DFT results

| Formula | Space group | Case | Method | Volume per atom [Å³ per atom] |
|---|---|---|---|---|
| manganese germanide (Mn8Ge) | I4/mmm | - | PET-OMat-S (machine-learned potential) | 11 |
| Ca3Ni7SiGe | R-3m | R-3m order with 100% unlike pairs | DFT (PBEsol) | 15 |
| Ca-La-Sn compound CaLaSn4 | F-43m | - | mBEEF | 28 |
| Mg4La2PtLi | Amm2 | - | DFT (PBEsol) | 24 |